First-principles data

Compound, Space group, Case, Functional, Ionisation energy [eV]
(010)-oriented Rb2P2MnS6 surface, "P2_1/c, no. 14", slab thickness = 6.1 Å, GAM, 4.39
MgZnO2, -, "(001) film, about 12 Å thick ({110} on the underlying cubic axes)", r2SCAN+D3(BJ), 5.99